Calculated properties

We ran PBE+U on Fe₃Li₅O₈ [P2/m, no. 10] and found that its magnetic moment per atom is 0.00 Bohr magnetons per atom. When Re₂Bi₅O₁₂ [C2/m, no. 12] is calculated with PBEsol, the magnetic moment per atom is 0.00 Bohr magnetons per atom. We ran PBE on Cr2TiO6 [C2/c] and found that its magnetic moment per atom is 0.44 Bohr magnetons per atom. We ran HSEsol on PtRb₂As₂ [Cmcm, no. 63] and found that its magnetic moment per atom is 0.00 Bohr magnetons per atom. When BiCl₃ [P2₁/m, no. 11] is calculated with r2SCAN+D4, the magnetic moment per atom is 0.00 Bohr magnetons per atom. When YLaB₂N₄ [R32, no. 155] is calculated with r2SCAN+rVV10, the magnetic moment per atom is 0.00 Bohr magnetons per atom. We ran PBE on VZr₆SiC₂ [Fm3̄m, no. 225] and found that its magnetic moment per atom is 0.28 Bohr magnetons per atom. When Cs2C7N10 [P1] is calculated with r2SCAN+rVV10, the magnetic moment per atom is 0.00 Bohr magnetons per atom. When FeCrGe₂ [P2₁, no. 4] is calculated with r2SCAN, the magnetic moment per atom is 1.01 Bohr magnetons per atom. When Li₄SiO₄ [P4̄3m, no. 215] is calculated with r2SCAN, the magnetic moment per atom is 0.00 Bohr magnetons per atom. When AlMoCl6 [P-1] is calculated with r2SCAN+rVV10, the magnetic moment per atom is 0.00 Bohr magnetons per atom. We ran r2SCAN+rVV10 on VAgK₂Cl₆ [C2/m, no. 12] (remark: the magnetic order is undecided) and found that its magnetic moment per atom is 0.20 Bohr magnetons per atom.